Simulation summary

compound & symmetry & case & method & result \\
\hline
(110)-oriented Ca4ZnAl surface & P4/mmm & 10.4 Å film & DFT (r2SCAN) & WF 2.96 eV \\
GST124 & Pbam & - & r2SCAN+rVV10 & V/N 33.4 Å³ per atom \\
HfZr3N4 & P4/mmm & (110) surface, 9.1 Å film & DFT (PBEsol) & density of states N(E) averaged over approximately EF ± 0.2 eV 0.427 states/eV per atom \\
In5Al & Fmmm & germanium substitutional on aluminum (Ge_Al), 1 in 4 & N12 & density of states N(E) averaged over approximately EF ± 0.4 eV 0.448 states/eV per atom \\